Simulation summary

crystal, space group, system, functional, remark, result
Ba6Sn2NF, No. 225, "(1 1 1) face, terminated by a half-occupied layer of F over Ba3Sn", r²SCAN+rVV10, -, "surface relaxation Δz of the outer F atoms (relative to the slab center, outward positive) -0.35 angstrom"
Sr2ScO3I, P4/nmm, -, r²SCAN+rVV10, -, monolayer electron affinity 2.43 eV; layer height h from lowest to highest nucleus 13.05 angstrom; lattice strain on going from bulk to free-standing monolayer 0.0 %; interlayer distance in the bulk crystal 16.13 angstrom; shortest distance between atoms in adjacent layers 4.25 angstrom
Mg6TiO8, Fm-3m, Ti vacancy, r²SCAN with HSE06 band edges, further charges may be stable, number of unpaired electrons in the -2 charge state 2; number of unpaired electrons in the -3 charge state 1; number of unpaired electrons in the -4 charge state 0.00
Ba2TiS4, No. 62, "native S interstitial (S_i), defect formation energy minimized over growth conditions", r²SCAN+rVV10 with HSE06 band edges, -, defect formation energy with EF halfway between the VBM and CBM 0.44 eV
stannite Cu2BeSnS4, -, "Sn vacancy defect (Vac_Sn), defect formation energy minimized over growth conditions", r²SCAN with HSE06 band edges, further charges may be stable, defect formation energy with EF halfway between the VBM and CBM 3.55 eV
CuGeAsSe, R3m, "(0001) surface, ending in Cu over Se", DFT (r2SCAN), -, work function 3.87 eV
monoclinic ZrO2, P21/c, Cl on O's site next to interstitial O, hybrid DFT (HSE06), -, "binding energy (positive if bound) for EF = Ev + Eg/2 0.98 eV; binding energy (positive if bound) for n-type limit, EF = Ec 0.63 eV"
cooperite (PtS), -, native S interstitial (S_i), r²SCAN with HSE06 band edges, -, "E_ZPL (electron capture, initial charge +1) 0.91 eV; Franck-Condon shift dFC for capture of an electron by a center of charge +1 0.29 eV; mean phonon energy of the q → q − 1 electron-capture transition with q = +1 14 meV; lower bound on the HR factor for electron capture at charge +1 20.5; classical barrier for nonradiative electron capture in the +1 charge state 0.33 eV; vertical emission energy for radiative electron capture by the +1 state 0.62 eV"
VO(AsO4), No. 62, "(1 0 1) face, terminated by O over V", DFT (r2SCAN), -, occupied surface-state energy referenced to the valence band top 0.84 eV; directionally averaged tensile surface stress 1.2 N/m
CoIr3, No. 139, "(1 1 2) face, terminated by CoIr3 over CoIr3", DFT (r2SCAN), -, "surface relaxation Δz of the outer Co atoms (relative to the slab center, outward positive) -0.01 angstrom; surface relaxation Δz of the outer Ir atoms (relative to the slab center, outward positive) -0.06 angstrom"
Sb8Te9, No. 166, dilute Sc impurity, r²SCAN+rVV10, it replaces Sb, dissolution enthalpy under solute-saturated conditions 0.12 eV; volume change ΔV -3.8 Å³ per solute atom
Ti3O3N2, No. 8, "C dopant on a N site (C_N), 2a position with (x, y, z) = (0.56, 0, 0.36)", hybrid DFT (HSE06), further charges may be stable, (+3/−1) level relative to the valence band maximum 1.84 eV; (+3/−1) level's depth below the conduction band minimum 1.14 eV
PbTi3O7, P21/m, "F on O's site, site 2e at 0.83 0.25 0.94, in the growth that favours it most", r²SCAN with HSE06 band edges, further charges may be stable, formation energy E_f of the defect with charge +1 for a Fermi level at the top of the valence band -2.21 eV
K3H5P4O14, C2/c, "(100) surface, ending in half a plane of H over O, from the bulk band edges", DFT (r2SCAN), -, electron affinity (EA) 1.65 eV
wurtzite BeO, P63mc, F on O's site next to a vacancy of Be, hybrid DFT (HSE06), -, binding energy (positive if bound) for F_O^{+1} + Vac_Be^{+1} -> (F_O–Vac_Be)^{+2} 0.25 eV; binding energy (positive if bound) for F_O^{+1} + Vac_Be^{0} -> (F_O–Vac_Be)^{+1} 1.23 eV; binding energy (positive if bound) for F_O^{+1} + Vac_Be^{-1} -> (F_O–Vac_Be)^{0} 1.84 eV; binding energy (positive if bound) for F_O^{+1} + Vac_Be^{-2} -> (F_O–Vac_Be)^{-1} 2.44 eV; binding energy (positive if bound) for F_O^{-1} + Vac_Be^{-2} -> (F_O–Vac_Be)^{-3} -0.19 eV
MgO, -, vacancy–Al complex (Vac_O–Al_Mg), hybrid DFT (HSE06), -, binding energy (positive if bound) for Al_Mg^{+1} + Vac_O^{+2} -> (Al_Mg–Vac_O)^{+3} -0.76 eV; binding energy (positive if bound) for Al_Mg^{+1} + Vac_O^{+1} -> (Al_Mg–Vac_O)^{+2} -0.46 eV; binding energy (positive if bound) for Al_Mg^{+1} + Vac_O^{0} -> (Al_Mg–Vac_O)^{+1} 0.03 eV